{"compound": "Ca2Ga2TeO8", "space_group": "C2/m", "method": "r²SCAN", "net magnetic moment μ [μB per atom]": 0.00}
{"compound": "HfSiTe", "space_group": "I4/mmm", "system": "spin-orbit: if heavy", "method": "Ziman's formula (on r2SCAN's electron-phonon coupling, with PBEsol's spin-orbit correction)", "temperature coefficient of the phonon-limited resistivity at 300 K (r2SCAN, with any spin-orbit correction) [% per K]": 0.384}
{"compound": "InNi2Ca5", "space_group": "I4/mcm", "method": "r²SCAN", "volumetric mass density [g/cm^3]": 3.29, "formation energy with respect to competing phases [meV atom⁻¹]": 35, "cohesive energy (E_coh) [eV/atom]": 2.98, "electronic density of states at the Fermi level N(E_F) [per eV per atom]": 0.32}
{"compound": "Mg4Zr3N7", "space_group": "R3", "method": "r²SCAN", "cell volume per atom [Å^3/atom]": 11.3}
{"compound": "Ga4LiGeO8", "space_group": "F-43m", "method": "r²SCAN", "G [GPa]": 55, "Young modulus [GPa]": 148}
{"compound": "PbSn2O6", "space_group": "Pbcn", "system": "(311) surface", "method": "r²SCAN", "surface energy γ [J m⁻²]": 1.31}
{"compound": "InCdHgAgS4", "space_group": "I-4", "method": "r2SCAN+rVV10", "G [GPa]": 14, "Young modulus [GPa]": 39}
{"compound": "MoW2Se4S2", "space_group": "R3m", "method": "HSE06+D3", "cell volume per atom [Å^3/atom]": 18.2}
{"compound": "Ti2ScNaO6", "space_group": "R-3", "method": "r²SCAN", "cell volume per atom [Å^3/atom]": 13.2}
{"compound": "AuBeAgSiTe4", "space_group": "I-4", "system": "temperature: 300", "method": "PBEsol", "κ_L along the c axis at 300 K from the phonon BTE with PBEsol [W/(m K)]": 0.81}
{"compound": "Cu2ScSi2", "space_group": "I4/mmm", "method": "r²SCAN", "cell volume per atom [Å^3/atom]": 14.5}
{"compound": "LiY2Mg2AlB12", "space_group": "Pnma", "method": "r²SCAN", "theoretical E_g [eV]": 0.00}
{"compound": "GeIrSe", "space_group": "P21/c", "method": "r2SCAN+rVV10", "G [GPa]": 92, "Young modulus [GPa]": 229}
{"compound": "ZnNiMg", "space_group": "Cmcm", "method": "r²SCAN", "G [GPa]": 46, "Young modulus [GPa]": 119}
{"compound": "rock-salt SrPo", "method": "r2SCAN+rVV10", "net magnetic moment μ [μB per atom]": 0.00}
{"compound": "SnHfO4", "space_group": "P-421m", "system": "temperature: 300", "method": "r²SCAN", "LTC in the direction of easiest heat flow at 300 K from the phonon Boltzmann equation at the r2SCAN level [W/(m K)]": 25.54, "isotopically pure average lattice thermal conductivity at 300 K (r2SCAN, BTE) [W/(m K)]": 21.35, "4-phonon to total scattering rate ratio for heat-carrying modes (phonon BTE, r2SCAN, 300 K) [%]": 3.9, "phonon mean-free-path at a normalised accumulated thermal conductivity of 0.5 at 300 K (Peierls–Boltzmann equation, r²SCAN) [nm]": 78.1, "lattice thermal conductivity κ_a at 300 K from r2SCAN BTE calculations [W/(m K)]": 18.75, "BTE-calculated b-direction phonon thermal conductivity κ_ph at 300 K in r2SCAN [W/(m K)]": 18.75}
{"compound": "CaHfV2O8", "space_group": "I-4", "method": "r²SCAN", "formation energy [eV/atom]": -3.06}
{"compound": "Al2Pd2Ba(103)", "space_group": "P4/nmm", "method": "r²SCAN", "work function φ [eV]": 3.25}
{"compound": "Be30CuBSe32", "space_group": "Pmm2", "method": "HSE06", "volumetric mass density [g/cm^3]": 4.37, "formation energy with respect to competing phases [meV atom⁻¹]": 9}
{"compound": "Mn2HTe", "space_group": "P21", "method": "r²SCAN", "volumetric mass density [g/cm^3]": 5.23, "formation energy with respect to competing phases [meV atom⁻¹]": 99, "cohesive energy (E_coh) [eV/atom]": 3.00, "electronic density of states at the Fermi level N(E_F) [per eV per atom]": 0.21}
{"compound": "TaCsS3(10-11)", "space_group": "P63/mmc", "method": "r2SCAN+rVV10", "remark": "perhaps lowered by a distortion", "surface energy γ [J m⁻²]": 0.30}
{"compound": "Y2Sn3Te6", "space_group": "C2/m", "method": "r2SCAN+rVV10", "cell volume per atom [Å^3/atom]": 33.5}
{"compound": "ScNa7Se2", "space_group": "R-3m", "system": "spin-orbit: if heavy", "method": "r²SCAN", "phonon-limited resistivity at 300 K along the most conductive direction (r2SCAN, with any spin-orbit correction) [uOhm cm]": 6.92, "resistivity anisotropy ρ_max/ρ_min (r2SCAN, with any spin-orbit correction)": 29.89, "r2SCAN Ziman electron-phonon resistivity at 77 K, SOC-corrected where applicable [uOhm cm]": 1.89, "temperature coefficient of the phonon-limited resistivity at 300 K (r2SCAN, with any spin-orbit correction) [% per K]": 0.351, "Drude relaxation time at 300 K (r2SCAN, with any spin-orbit correction) [fs]": 33.8, "bare plasma frequency from the r2SCAN functional, after any correction for spin-orbit effects [eV]": 3.77}
{"compound": "SrMg2P2", "space_group": "P-3m1", "system": "temperature: 300", "method": "r²SCAN", "lattice thermal conductivity along the c axis at 300 K (BTE, r2SCAN) [W/(m K)]": 6.36}
{"compound": "Ge", "method": "r²SCAN", "net magnetic moment μ [μB per atom]": 0.00}
{"compound": "SnInSe3", "space_group": "R-3", "method": "HSE06", "theoretical smallest direct gap [eV]": 1.32}
{"compound": "InPb2TlSe4(201)", "space_group": "Cmmm", "method": "r²SCAN", "surface energy γ [J m⁻²]": 0.21}
{"compound": "Sn11Ti3O7", "space_group": "P1", "method": "r²SCAN", "formation energy [eV/atom]": -1.49}
{"compound": "GeSe2", "space_group": "C2/c", "method": "HSE06+D3", "cell volume per atom [Å^3/atom]": 27.4}
{"compound": "BiPa", "space_group": "Fm-3m", "system": "without spin polarization", "method": "r²SCAN", "formation energy [eV/atom]": -0.13}
{"compound": "BiAsSe2(10-11)", "space_group": "R-3m", "method": "PBEsol", "remark": "perhaps lowered by a distortion", "surface energy γ [J m⁻²]": 0.15}
{"compound": "Al2V4O13", "space_group": "C2/m", "method": "r2SCAN+U", "static relative permittivity": 29.8}